With PBE, we obtain for La2YLuO6 in Cm (remark: doubtful: the cell and its end members may not have kept one structure) a ΔH$_{mix}$ relative to La$_{3}$LuO$_{6}$ (Cm) and Y$_{3}$LuO$_{6}$ (Cm) of 12.68 meV per atom.